Calculated properties

We ran DD-r²SCANH on rhombohedral CsI2Tl [No. 160] and found that its computed band gap is 4.82 eV.
When Mg2PN3 [Cmc21] is calculated with r2SCAN, the distance from N to its farthest first-shell neighbor is 1.689 angstrom.
Experiment gives ZnS (cubic, F-43m) a band gap of 3.68 eV (298 K). When ZnS [P63mc] is calculated with HSE06, the computed smallest direct gap is 3.287 eV.
We ran HSE06 on cubic GaNiRuZn [No. 216] and found that its wavenumber of the lowest-lying optical phonon at the Brillouin zone centre (negative if imaginary) is 203.0 cm-1.
When rhombohedral ordered InP0.75As0.25 [No. 166] is calculated with MACE-MPA-0 (machine-learned potential), the elastic tensor component C44 is 38.33 GPa, the isotropic Poisson ratio (VRH) is 0.309, the longitudinal sound speed in the polycrystalline material is 4.434 km s⁻¹, the polycrystalline shear wave velocity is 2.331 km s⁻¹ and the Θ_D (elastic) is 278.4 K.
We ran PBEsol on LaAgSe2 [P2/m] and found that its computed band gap is 1.64 eV.
When rhombohedral F2OSc2Se [No. 166] is calculated with PBEsol, the wavenumber of the lowest-lying optical phonon at the Brillouin zone centre (negative if imaginary) is 83.50 cm-1, the mean high-frequency relative permittivity is 6.645 and the zero-frequency electronic refractive index (directional average) is 2.578.
When rhombohedral N2Zr3 [No. 166] (under an applied pressure of 4.5 GPa) is calculated with HSE06, the wavenumber of the lowest-lying optical phonon at the Brillouin zone centre (negative if imaginary) is 103.3 cm-1.
We ran r2SCAN on ScPt5P [P4/mmm] and found that its DOS within ~0.2 eV of E_F is 0.194 states/eV per atom.
When tetragonal BiCa4IS2 [No. 139] is calculated with PBEsol, the Θ_D (elastic) is 278.1 K.
We ran SG4 on triclinic AlF6RbSn [No. 1] (lattice parameters set to CsSnAlF6 values) and found that its mean high-frequency relative permittivity is 2.295 and its zero-frequency electronic refractive index (directional average) is 1.515.
When rhombohedral Hg2Mg2S3Se [No. 160] (under biaxial strain of -2% in the (11-20) plane) is calculated with LDA, the computed band gap is 0.23 eV.
When hexagonal Cl2INa [No. 194] is calculated with PBEsol, the elastic tensor component C44 is -1.25 GPa.
We ran r2SCAN on monoclinic NOP [No. 9] (under biaxial strain of +1% in the (001) plane) and found that its ΔE vs. the undeformed cell is 0.329 meV/atom and its average in-plane normal stress (+ tensile, − compressive) is 0.828 GPa.
When ZrPt2Ag [P4/mmm] is calculated with PET-OMat-S (machine-learned potential), the G_VRH is 53.03 GPa, the Young's modulus (Voigt–Reuss–Hill average) is 143.5 GPa, the elastic tensor component C11 is 204.0 GPa, the elastic tensor component C12 is 171.8 GPa, the elastic tensor component C13 is 103.7 GPa and the elastic tensor component C33 is 302.2 GPa.
When trigonal HgMg3Pb2S6 [No. 156] is calculated with r2SCAN (remark: doubtful), the CBM effective mass is 0.30 mₑ.
When tetragonal NiRu2W [No. 123] is calculated with HSE06, the cell volume per atom is 13.1 Å3/atom.
We ran HSE06+D3(BJ) on rhombohedral Sb2Se2Te [No. 160] ([0001] axis strained uniaxially by +0.5%) and found that its computed band gap is 0.46 eV.
When tetragonal NiPt2Ti [No. 119] is calculated with N12, the DOS within ~0.2 eV of E_F is 0.710 states/eV per atom and the average band velocity magnitude at E_F is 2.599 10⁵ m/s.
When monoclinic MgRb2Se4Th [No. 10] is calculated with PBEsol, the computed smallest direct gap is 1.847 eV.
When cubic COTi8 [No. 225] is calculated with WC, the DOS within ~0.4 eV of E_F is 1.066 states/eV per atom.
When orthorhombic strontium hafnium oxide [No. 63] is calculated with r2SCAN (remark: without LO-TO splitting), the highest-frequency Γ mode without LO–TO splitting is 824 cm-1.
When monoclinic Hf3S5Se [No. 8] is calculated with r²SCAN+D3(BJ) (remark: doubtful), the CBM effective mass is 0.60 mₑ.
When Rb4RhO4 [C2/m] is calculated with r²SCAN+rVV10 (remark: doubtful), the hole effective mass (harmonic mean over directions) is 5.249 mₑ.